Relaxed structures from a DFT study of the Zn vacancy at the threading screw (c-type) dislocation in ZnO (P63mc)

They can include metastable forms and reference structures, such as a clean host or a free molecule. Learned potentials proposed many of the starting structures, and made any amorphous part.

The defect in the dipole's cell (O336Zn335, charge +1, net moment 1 μB), relaxed in r2SCAN:
671
Lattice="17.7143 -19.567 2.6031 20.9673 19.567 -2.603 0 0 10.4225" pbc="T T T"
O 27.642 12.093 -1.511
O 17.987 12.181 -1.38
O 21.21 12.136 -1.267
O 24.437 12.107 -1.31
O 16.319 15.037 -1.333
Zn 14.752 10.29 -1.055
O 22.818 14.942 -1.105
O 19.57 14.982 -1.139
Zn 16.396 7.509 -0.863
Zn 27.7 10.212 -0.938
Zn 26.11 7.397 -0.804
Zn 17.987 10.294 -0.794
Zn 16.333 13.11 -0.841
O 21.183 17.76 -0.832
Zn 22.858 7.438 -0.663
Zn 19.609 7.463 -0.683
Zn 21.226 10.249 -0.686
Zn 24.474 10.221 -0.735
Zn 26.086 13.021 -0.722
Zn 24.496 4.637 -0.565
Zn 17.995 4.667 -0.595
Zn 22.842 13.031 -0.604
Zn 19.591 13.067 -0.638
Zn 21.237 4.662 -0.5
Zn 17.929 15.864 -0.506
Zn 21.204 15.831 -0.401
Zn 22.87 1.876 -0.243
O 5.134 4.656 -0.126
O 32.328 1.792 0.035
Zn 24.422 -0.886 0.123
Zn 1.879 0.891 0.086
Zn 5.118 0.883 0.08
Zn 37.308 0.883 0.14
O 8.311 4.784 0.072
Zn 14.596 -0.891 0.164
Zn 27.561 -0.759 0.216
Zn 8.317 0.844 0.171
O 9.771 2.129 0.156
O 34.033 4.611 0.2
Zn 34.011 0.847 0.278
O 29.225 -1.807 0.421
O 10.001 7.484 0.412
Zn 16.338 -3.67 0.496
Zn 6.737 3.666 0.482
Zn 26.047 -3.655 0.592
O 11.655 4.664 0.591
O 11.604 10.303 0.577
Zn 11.545 1.541 0.736
O 30.817 4.545 0.662
O 30.944 -4.571 0.757
Zn 13.123 -3.601 0.834
Zn 8.292 6.588 0.843
O 13.222 7.496 0.783
Zn 32.51 3.529 0.904
Zn 9.838 3.927 0.907
O 29.252 7.38 0.883
O 14.81 10.321 0.928
Zn 27.639 -6.468 0.963
O 27.637 10.2 1.041
O 8.271 -4.635 1.069
Zn 29.226 -3.684 1.055
Zn 30.747 -0.353 1.07
O 13.452 2.005 1.066
O 14.844 4.714 1.126
O 16.433 7.497 1.119
O 16.382 13.177 1.141
Zn 11.556 -6.516 1.216
O 9.951 -1.726 1.182
O 29.545 1.382 1.204
O 27.744 4.463 1.158
Zn 11.548 6.541 1.209
O 26.08 7.36 1.177
O 24.45 10.23 1.246
O 18.016 10.318 1.187
Zn 30.918 6.408 1.305
O 22.854 7.416 1.319
O 19.624 7.452 1.298
O 21.229 10.263 1.294
O 19.608 13.112 1.341
O 26.036 13.062 1.261
Zn 9.945 -9.35 1.354
Zn 30.852 -6.453 1.372
O 5.087 -4.636 1.389
O 32.357 -1.64 1.388
O 18.007 4.623 1.387
O 24.495 4.564 1.421
Zn 13.143 9.363 1.389
O 22.827 13.067 1.376
Zn 9.964 -3.704 1.486
Zn 29.426 3.438 1.53
O 21.24 4.612 1.483
Zn 29.304 9.253 1.506
O 17.968 15.943 1.472
Zn 8.343 -6.534 1.59
O 6.701 -1.827 1.564
O 26.17 1.72 1.621
O 16.365 1.777 1.648
Zn 13.156 3.837 1.639
Zn 14.761 6.603 1.646
Zn 14.732 12.177 1.568
O 21.202 15.887 1.578
O 3.477 -1.823 1.731
O 35.605 -1.75 1.741
O 19.612 1.808 1.731
O 22.881 1.79 1.742
Zn 27.735 6.393 1.672
Zn 16.365 9.374 1.705
Zn 27.662 12.043 1.724
Zn 32.355 -3.597 1.783
Zn 26.078 9.245 1.776
Zn 17.948 12.176 1.843
Zn 17.978 6.532 1.891
Zn 24.478 6.48 1.927
Zn 19.588 9.338 1.882
Zn 22.839 9.303 1.91
Zn 24.452 12.088 1.918
Zn 16.275 15.014 1.856
Zn 6.75 -3.759 1.985
Zn 16.344 3.731 1.979
Zn 26.142 3.672 2.023
Zn 21.222 6.523 1.99
Zn 21.201 12.12 1.96
O 17.926 -0.992 2.065
O 21.207 -0.981 2.062
O 24.484 -1.001 2.107
O 1.871 0.969 2.07
O 5.136 0.973 2.069
O 37.28 0.983 2.123
Zn 19.555 14.937 2.088
Zn 22.82 14.895 2.121
Zn 3.495 -3.75 2.16
O 27.728 -1.092 2.223
O 14.56 -1.05 2.2
Zn 11.048 -0.645 2.243
Zn 27.831 0.884 2.22
O 8.361 1.005 2.174
Zn 19.597 3.738 2.16
Zn 22.859 3.722 2.169
O 19.574 -3.756 2.349
Zn 8.25 -0.932 2.259
Zn 14.64 0.958 2.265
O 33.964 1.034 2.287
O 19.592 -14.923 2.422
O 22.835 -3.754 2.383
Zn 5.111 -0.969 2.425
Zn 33.925 -0.944 2.428
Zn 17.972 0.949 2.435
Zn 21.182 17.69 2.387
O 16.323 -14.935 2.515
O 21.206 -6.531 2.544
O 16.316 -3.761 2.476
Zn 1.863 -0.962 2.48
Zn 37.27 -0.955 2.495
Zn 24.513 0.945 2.452
Zn 21.233 0.952 2.468
O 6.762 3.755 2.475
O 17.965 -12.144 2.61
O 21.217 -12.122 2.584
O 19.588 -9.333 2.621
O 17.96 -6.54 2.589
O 26.09 -3.751 2.574
O 24.438 -12.062 2.71
O 16.345 -9.358 2.731
O 22.827 -9.304 2.663
O 24.462 -6.527 2.66
O 11.548 1.115 2.678
O 14.711 -12.145 2.793
O 14.716 -6.591 2.79
O 13.071 -3.811 2.823
Zn 16.29 -1.813 2.828
Zn 19.565 -1.831 2.779
Zn 22.821 -1.83 2.808
Zn 3.505 1.82 2.79
O 8.359 6.577 2.821
O 26.089 -9.293 2.862
O 27.704 -6.48 2.944
Zn 6.724 1.822 2.894
Zn 35.675 1.806 2.923
O 32.418 3.683 2.899
O 9.96 3.855 2.86
Zn 17.982 -15.893 2.998
Zn 21.219 -15.891 2.976
O 13.091 -9.352 2.991
O 29.33 -3.669 3.016
Zn 26.05 -1.824 2.973
O 11.462 -12.17 3.102
Zn 17.966 -4.631 3.098
Zn 21.193 -4.627 3.051
Zn 5.111 4.633 3.093
Zn 14.75 -15.924 3.164
Zn 19.603 -13.09 3.164
Zn 22.826 -13.078 3.213
Zn 21.209 -10.265 3.248
Zn 19.592 -7.45 3.209
O 11.481 -6.534 3.197
Zn 24.423 -4.626 3.16
O 30.884 -0.565 3.238
Zn 9.825 1.923 3.198
O 11.609 6.511 3.193
Zn 16.372 -13.1 3.264
Zn 17.993 -10.286 3.279
O 9.876 -9.353 3.334
Zn 16.386 -7.476 3.325
Zn 22.81 -7.428 3.25
Zn 14.768 -4.689 3.291
Zn 32.478 1.79 3.335
O 30.848 6.429 3.292
Zn 24.419 -10.214 3.376
Zn 26.039 -7.416 3.448
O 30.918 -6.417 3.357
Zn 13.187 -1.947 3.385
Zn 29.216 -1.76 3.407
Zn 34.111 4.604 3.366
Zn 8.263 4.687 3.374
O 13.209 9.318 3.37
Zn 13.148 -13.11 3.512
Zn 14.765 -10.283 3.46
Zn 27.639 -4.593 3.481
O 9.757 -3.855 3.457
O 29.235 3.559 3.518
O 29.246 9.253 3.489
O 14.809 12.145 3.548
Zn 27.651 -10.218 3.642
Zn 13.158 -7.478 3.617
O 8.243 -6.576 3.572
O 13.15 3.595 3.61
O 14.795 6.476 3.622
Zn 9.932 7.461 3.629
O 27.654 6.41 3.658
O 16.407 9.312 3.684
O 27.627 12.067 3.706
Zn 11.546 -10.308 3.763
Zn 29.249 -7.397 3.78
Zn 11.536 -4.645 3.789
O 32.441 -3.477 3.768
Zn 11.483 4.651 3.843
O 26.039 9.249 3.758
Zn 11.541 10.277 3.809
O 17.999 12.147 3.824
O 16.385 14.991 3.838
O 11.338 -1.391 3.949
O 30.808 0.775 3.901
Zn 30.919 4.561 3.87
O 24.445 6.44 3.907
O 18.006 6.478 3.871
O 19.612 9.307 3.862
O 22.833 9.285 3.89
O 21.218 12.122 3.942
O 24.439 12.105 3.899
Zn 9.943 -7.491 3.983
Zn 30.802 -4.577 4.017
O 6.67 -3.668 3.977
O 26.065 3.59 4.008
O 16.381 3.655 3.959
O 21.223 6.482 3.969
Zn 13.129 7.458 4.029
O 3.456 -3.691 4.141
O 19.604 3.681 4.139
O 22.832 3.666 4.148
Zn 29.313 7.39 4.1
O 22.833 14.936 4.104
O 19.598 14.954 4.071
O 8.173 -0.803 4.24
O 27.555 0.668 4.233
Zn 14.75 10.269 4.157
Zn 8.265 -4.787 4.348
Zn 9.55 -2.159 4.328
O 14.625 0.841 4.267
Zn 12.789 1.733 4.323
Zn 29.069 1.828 4.302
Zn 14.697 4.622 4.316
Zn 16.356 7.451 4.344
Zn 27.691 10.188 4.28
O 5.051 -0.889 4.406
O 33.947 -0.812 4.431
O 17.947 0.892 4.413
O 21.202 0.894 4.448
O 24.426 0.861 4.432
Zn 27.725 4.595 4.374
Zn 26.098 7.393 4.402
Zn 17.977 10.262 4.412
Zn 16.35 13.08 4.356
O 21.217 17.749 4.372
O 1.837 -0.901 4.461
O 37.265 -0.887 4.476
Zn 19.594 7.448 4.525
Zn 22.853 7.427 4.546
Zn 21.223 10.236 4.523
Zn 24.47 10.219 4.473
Zn 26.084 13.026 4.489
Zn 5.095 -4.678 4.612
Zn 32.163 -1.698 4.61
Zn 17.949 4.648 4.616
Zn 24.484 4.613 4.639
Zn 19.595 13.042 4.57
Zn 22.844 13.027 4.607
Zn 21.217 4.654 4.708
Zn 17.96 15.827 4.707
O 16.349 -1.881 4.818
O 19.594 -1.877 4.761
O 22.853 -1.883 4.79
O 3.524 1.869 4.773
Zn 16.25 1.861 4.775
Zn 21.219 15.822 4.807
Zn 6.67 -1.887 4.883
Zn 35.59 -1.835 4.904
Zn 26.078 1.81 4.879
O 6.819 1.861 4.881
Zn 19.564 1.878 4.947
O 35.675 1.882 4.911
O 17.968 -15.822 4.979
O 21.225 -15.822 4.958
O 21.218 -4.652 5.032
Zn 3.461 -1.893 4.965
O 26.143 -1.882 4.955
Zn 22.823 1.871 4.968
O 14.715 -15.828 5.143
O 19.604 -13.042 5.143
O 17.961 -4.657 5.079
O 24.486 -4.649 5.143
O 10.141 1.89 5.13
O 5.164 4.647 5.078
O 16.349 -13.047 5.243
O 22.849 -13.025 5.196
O 21.224 -10.237 5.229
O 19.596 -7.448 5.189
O 22.848 -7.43 5.231
O 17.986 -10.266 5.257
O 16.374 -7.501 5.303
O 14.783 -4.785 5.272
O 29.504 -1.83 5.344
Zn 17.974 -0.889 5.285
Zn 21.213 -0.899 5.286
Zn 24.461 -0.901 5.335
Zn 1.896 0.893 5.297
Zn 5.156 0.884 5.296
Zn 37.328 0.893 5.346
O 32.526 2.085 5.341
O 8.417 4.663 5.346
O 34.118 4.73 5.349
Zn 17.968 -17.745 5.416
O 14.724 -10.262 5.44
O 24.468 -10.208 5.355
O 26.109 -7.42 5.429
O 13.321 -2.132 5.361
Zn 14.775 -0.849 5.378
Zn 8.496 0.883 5.377
O 13.102 -13.059 5.489
O 27.775 -4.613 5.462
Zn 27.78 -0.938 5.518
Zn 34.096 0.89 5.487
O 27.711 -10.229 5.622
O 13.092 -7.482 5.602
Zn 19.59 -3.681 5.58
Zn 22.827 -3.686 5.612
O 10.015 7.468 5.611
Zn 16.374 -14.951 5.747
Zn 19.604 -14.946 5.652
O 11.488 -10.299 5.747
Zn 16.356 -3.671 5.687
Zn 6.756 3.662 5.714
Zn 17.997 -12.145 5.842
Zn 21.212 -12.121 5.815
O 29.335 -7.428 5.76
Zn 17.986 -6.491 5.813
Zn 21.206 -6.484 5.777
O 11.438 -4.666 5.788
Zn 26.063 -3.687 5.798
O 11.642 4.658 5.817
O 11.604 10.284 5.79
Zn 19.6 -9.308 5.851
Zn 22.813 -9.288 5.899
Zn 24.437 -6.482 5.895
Zn 11.546 -1.545 5.943
O 30.786 4.608 5.865
Zn 14.77 -12.146 6.01
Zn 24.409 -12.085 5.955
Zn 16.393 -9.352 5.963
O 9.87 -7.495 5.968
Zn 14.801 -6.592 6.039
O 30.953 -4.604 5.995
Zn 8.345 6.504 6.039
O 13.209 7.47 6.007
Zn 26.046 -9.284 6.093
Zn 13.254 -3.931 6.108
Zn 30.918 1.541 6.125
Zn 9.968 3.593 6.054
O 29.233 7.434 6.083
O 14.808 10.296 6.138
Zn 13.154 -9.352 6.217
Zn 27.665 -6.46 6.167
Zn 29.284 -3.554 6.232
Zn 32.606 3.881 6.181
Zn 11.551 -12.173 6.332
O 8.25 -4.717 6.326
O 9.641 -2.008 6.273
O 29.04 1.902 6.262
O 14.817 4.63 6.291
O 16.413 7.465 6.323
O 27.646 10.256 6.26
O 16.412 13.106 6.341
Zn 11.544 -6.545 6.399
O 13.139 1.721 6.397
O 27.626 4.635 6.357
Zn 11.533 6.509 6.446
O 26.041 7.431 6.384
O 18.017 10.284 6.394
Zn 30.905 6.49 6.509
O 19.619 7.448 6.507
O 22.839 7.432 6.527
O 21.229 10.263 6.504
O 24.442 10.258 6.455
O 26.051 13.085 6.47
Zn 9.946 -9.366 6.56
Zn 30.848 -6.478 6.592
O 5.09 -4.63 6.595
O 32.453 -1.701 6.622
O 17.999 4.629 6.602
O 24.454 4.596 6.621
Zn 13.143 9.34 6.601
O 19.619 13.092 6.552
O 22.836 13.075 6.587
Zn 13.124 3.699 6.706
O 21.228 4.62 6.691
Zn 29.307 9.301 6.721
O 18.001 15.912 6.693
Zn 8.331 -6.608 6.838
Zn 9.937 -3.842 6.841
O 16.386 1.821 6.775
Zn 14.746 6.526 6.82
Zn 14.74 12.15 6.775
O 21.226 15.883 6.788
Zn 32.427 -3.688 6.93
O 3.494 -1.819 6.949
O 6.732 -1.783 6.858
O 35.7 -1.803 6.896
O 19.604 1.816 6.932
O 26.098 1.756 6.863
Zn 29.287 3.767 6.88
Zn 27.695 6.522 6.917
Zn 16.36 9.342 6.908
Zn 27.703 12.113 6.933
O 22.851 1.804 6.953
Zn 26.079 9.307 6.994
Zn 17.973 6.537 7.101
Zn 24.465 6.505 7.136
Zn 19.596 9.329 7.095
Zn 22.843 9.314 7.121
Zn 17.974 12.132 7.059
Zn 24.469 12.112 7.129
Zn 16.356 14.904 7.106
Zn 6.751 -3.737 7.185
Zn 26.097 3.71 7.222
Zn 16.338 3.751 7.201
Zn 21.218 6.527 7.2
Zn 21.219 12.117 7.173
O 17.954 -0.979 7.275
O 21.215 -0.976 7.271
O 24.474 -0.989 7.318
O 1.896 0.971 7.281
O 5.17 0.986 7.282
O 37.312 0.973 7.333
Zn 19.595 14.914 7.3
Zn 22.849 14.901 7.333
O 17.969 -17.697 7.399
Zn 3.503 -3.748 7.377
O 14.73 -1.01 7.381
O 8.533 1.045 7.414
Zn 19.591 3.743 7.364
Zn 22.844 3.732 7.383
Zn 8.455 -0.964 7.476
O 27.803 -1.036 7.535
Zn 12.038 0.641 7.455
Zn 14.835 0.927 7.469
Zn 27.773 0.969 7.537
O 34.065 0.998 7.471
O 19.612 -14.922 7.633
O 19.589 -3.751 7.563
O 22.843 -3.756 7.594
Zn 34.156 -0.952 7.649
Zn 31.315 -0.651 7.618
Zn 17.973 0.962 7.632
Zn 21.231 17.681 7.607
O 16.355 -14.916 7.728
O 16.334 -3.76 7.679
Zn 1.882 -0.96 7.695
Zn 5.128 -0.955 7.651
Zn 37.323 -0.965 7.704
Zn 21.215 0.955 7.679
Zn 24.47 0.954 7.673
O 6.778 3.756 7.694
O 17.985 -12.136 7.822
O 21.236 -12.128 7.796
O 19.602 -9.335 7.832
O 17.973 -6.541 7.795
O 21.217 -6.536 7.756
O 26.096 -3.753 7.779
O 24.478 -12.108 7.932
O 16.363 -9.344 7.942
O 22.845 -9.321 7.878
O 24.467 -6.528 7.875
O 11.542 -1.12 7.886
O 14.748 -12.101 7.991
O 14.738 -6.579 8.017
Zn 19.582 -1.827 7.996
Zn 22.822 -1.833 8.017
O 30.903 1.133 8.018
Zn 3.533 1.828 7.996
Zn 6.804 1.807 8.045
O 10.021 3.806 8.044
O 8.376 6.586 8.016
O 26.093 -9.308 8.073
O 27.708 -6.507 8.149
O 13.132 -3.86 8.062
Zn 16.365 -1.828 8.101
Zn 26.06 -1.817 8.115
O 32.5 3.802 8.133
Zn 18.001 -15.889 8.21
Zn 21.239 -15.891 8.186
O 13.099 -9.335 8.199
O 29.33 -3.676 8.244
Zn 35.738 1.82 8.156
O 11.476 -12.137 8.317
Zn 17.985 -4.635 8.299
Zn 21.204 -4.632 8.262
Zn 5.129 4.628 8.315
Zn 14.773 -15.887 8.363
Zn 19.618 -13.09 8.376
Zn 22.841 -13.089 8.429
Zn 19.602 -7.453 8.421
O 11.482 -6.512 8.384
Zn 24.429 -4.625 8.377
Zn 13.265 -1.928 8.404
O 11.608 6.528 8.429
Zn 16.388 -13.083 8.473
Zn 18.005 -10.281 8.493
Zn 21.219 -10.27 8.461
O 9.881 -9.316 8.542
Zn 22.819 -7.44 8.461
Zn 8.324 4.683 8.513
O 30.849 6.45 8.49
Zn 24.436 -10.249 8.584
Zn 16.407 -7.472 8.551
O 30.917 -6.454 8.575
Zn 14.829 -4.691 8.575
Zn 9.904 1.94 8.602
Zn 32.659 1.899 8.552
O 13.209 9.344 8.582
Zn 13.192 -13.022 8.732
Zn 14.78 -10.25 8.674
Zn 26.039 -7.432 8.655
Zn 27.637 -4.623 8.658
O 13.332 3.849 8.677
Zn 34.195 4.659 8.653
O 29.248 9.259 8.702
Zn 13.16 -7.46 8.818
O 8.295 -6.478 8.814
O 9.94 -3.598 8.812
Zn 29.144 -1.834 8.765
O 29.302 3.53 8.843
O 14.844 6.568 8.803
Zn 9.931 7.469 8.85
O 14.806 12.167 8.757
Zn 27.652 -10.241 8.853
O 32.556 -3.672 8.905
O 27.669 6.404 8.897
O 16.42 9.356 8.889
Zn 11.55 -10.273 8.979
Zn 29.246 -7.419 9
Zn 11.607 -4.654 9.042
Zn 11.553 4.637 9.014
O 26.047 9.257 8.974
Zn 11.538 10.29 9.018
Zn 30.964 4.593 9.111
O 18.021 6.495 9.084
O 24.449 6.459 9.117
O 19.612 9.322 9.077
O 22.832 9.296 9.102
Zn 9.962 -7.46 9.216
Zn 30.834 -4.601 9.192
O 6.709 -3.659 9.166
O 11.752 1.382 9.165
O 26.074 3.647 9.203
O 16.419 3.66 9.193
O 21.231 6.489 9.182
Zn 13.145 7.479 9.221
O 19.633 3.682 9.346
Zn 29.324 7.399 9.328
O 3.486 -3.688 9.357
O 30.86 -1.095 9.414
O 22.852 3.674 9.364
Zn 8.394 -4.627 9.518
Zn 10.301 -1.738 9.532
O 8.465 -0.845 9.479
O 14.918 0.796 9.452
O 27.786 0.879 9.525
Zn 13.54 2.15 9.543
O 5.141 -0.898 9.63
O 34.103 -0.875 9.616
O 18.039 0.882 9.614
Zn 29.653 1.693 9.604
Zn 27.778 4.563 9.602
Zn 14.824 4.777 9.571
O 1.88 -0.906 9.676
O 37.318 -0.899 9.687
O 21.252 0.893 9.66
O 24.499 0.886 9.655
Zn 5.144 -4.654 9.826
Zn 32.548 -2.017 9.908
Zn 6.84 -1.866 9.987
O 19.567 -1.875 9.979
O 22.831 -1.878 10
O 3.497 1.87 9.979
O 6.743 1.876 10.036
Zn 26.154 1.881 10.049
O 16.273 -1.868 10.087
O 26.084 -1.871 10.107
O 35.631 1.841 10.139
Zn 16.42 1.878 10.095
O 17.982 -15.821 10.192
O 21.238 -15.814 10.167
O 21.205 -4.649 10.243
Zn 3.526 -1.886 10.169
Zn 35.699 -1.884 10.182
Zn 19.628 1.885 10.17
O 14.73 -15.821 10.349
O 17.935 -4.65 10.284
O 12.952 -1.897 10.336
O 19.604 -13.035 10.356
O 22.851 -13.029 10.41
O 21.219 -10.235 10.441
O 19.582 -7.441 10.402
O 22.84 -7.426 10.44
O 24.478 -4.638 10.358
O 16.353 -13.038 10.455
O 17.972 -10.247 10.473
O 16.336 -7.454 10.528
O 14.677 -4.666 10.547
Zn 17.934 -0.892 10.503
Zn 21.19 -0.899 10.501
Zn 17.996 -17.743 10.628
O 24.464 -10.21 10.563
O 26.095 -7.425 10.637
O 27.726 -4.628 10.645
O 13.125 -13.029 10.71
O 14.724 -10.242 10.654
O 27.71 -10.222 10.835
O 13.077 -7.468 10.8
Zn 19.574 -3.682 10.791
Zn 22.814 -3.683 10.825
Zn 19.617 -14.94 10.863
Zn 16.394 -14.942 10.955
Zn 21.217 -12.12 11.027
O 11.487 -10.284 10.958
O 29.326 -7.407 10.982
Zn 17.975 -6.481 11.032
Zn 21.198 -6.482 10.987
O 11.447 -4.662 11.017
Zn 18 -12.13 11.053
Zn 19.598 -9.302 11.064
Zn 22.813 -9.287 11.107
Zn 24.429 -6.476 11.103
Zn 14.792 -12.117 11.237
Zn 24.421 -12.093 11.153
Zn 16.383 -9.313 11.177
O 9.879 -7.476 11.194
Zn 14.748 -6.509 11.236
Zn 26.038 -9.287 11.303
Zn 13.152 -9.33 11.432
Zn 11.555 -12.157 11.544
O 17.95 -17.703 12.61
